Computed values

Within r²SCAN, Mn2PtAuSb2 (R3m) (remark: metallic, and in good metals electrons carry most of the heat) is found to have a bulk over shear modulus of 3.29, a longitudinal sound speed of 3.82 km/s, a transverse sound speed of 1.78 km/s, a mean sound speed of 2.00 km/s, a Debye temperature of 216 K and a minimum lattice thermal conductivity of 0.54 W/(m K).
Sc3NiAu2Zn3 (P-62m) was studied in r²SCAN, where its states at the Fermi level equals 0.69 per eV per atom.
KTl2BiCl6 (R3) was studied in r²SCAN+rVV10, where its electrons per atom (filled shells, K 3p) equals 6.0, its band centre from the valence band top (filled shells, K 3p) equals -11.56 eV, its electrons per atom (filled shells, Tl 6s) equals 2.0, its band centre from the valence band top (filled shells, Tl 6s) equals -2.84 eV, its electrons per atom (filled shells, Tl 6p) equals 0.7 and its electrons per atom (filled shells, Bi 6s) equals 2.0.
Ra2CeIrO6 (Fm-3m) was studied in r²SCAN, where its mean Bader basin volume (Ra) equals 25.1 Å³, its mean Bader basin volume (Ce) equals 15.1 Å³, its mean Bader basin volume (Ir) equals 12.0 Å³ and its mean Bader basin volume (O) equals 12.8 Å³.
Rb4Cd2PbGe (Amm2) was studied in r²SCAN shifted to the HSE06 gap+SOC, where its refractive index at 589 nm (along a) equals 4.31, its refractive index at 589 nm (along b) equals 2.45 and its refractive index at 589 nm (along c) equals 4.37.
Within r²SCAN, Sc2Pd5In (Pbam) is found to have a nearest neighbours (Sc–Pd) of 2.71 Å, a nearest neighbours (Pd–In) of 2.73 Å and a nearest neighbours (Pd–Pd) of 2.81 Å.
Within r²SCAN, TiCoRhSn (F-43m) is found to have a mean Bader basin volume (Ti) of 9.9 Å³, a mean Bader basin volume (Co) of 13.7 Å³, a mean Bader basin volume (Rh) of 19.3 Å³ and a mean Bader basin volume (Sn) of 17.2 Å³.
Within r²SCAN, Na2Rh2GeSe6 (C2/m) is found to have a r2SCAN gap without the coupling of 1.42 eV.